Computed values

SiO2 on Si(001) (model 3), Si atom (bonded to 3 Si at 2.35 to 2.49 Å; 2.0 Å from the defect's centre; 7.8 Å into the Si from the interface) at a Si vacancy (charge 0; 8.8 Å into the Si from the interface) in a stack
functional: HSE06
remark: one small model of the interface
ground-state IAO charge of Si: -0.03 e